First-principles data

Calculations on the (010) Pd₄Te surface [Fdd2] (9.9 Å slab) with GGA-PBEsol yield a surface energy per unit area of 1.4 J/m^2. With r²SCAN+rVV10, we obtain for Mn at the Fe position in NaFeO₂ [Pc] (1/8 substitution) a net magnetic moment of the simulation cell (spin only) of 1 μ_B and a maximum local spin moment of 3.695 μ_B. With r²SCAN+SOC, we obtain for a neutral Te-site vacancy (site 1 of 2) in La₆GeP₂Te₃ [P-1] (relative to the pure elements, supercell of 36 atoms) (remark: doubtful: it includes the strain energy of another functional's geometry) a ΔE_f of 4.4 eV. Calculations on a neutral In-site vacancy (site 2 of 4) in In₄Ga₄SSe₇ [Cm] (48-atom simulation cell) with r²SCAN+rVV10 (remark: doubtful) yield a net magnetic moment of the simulation cell (spin only) of 0.103 μ_B and a maximum local spin moment of 0.026 μ_B.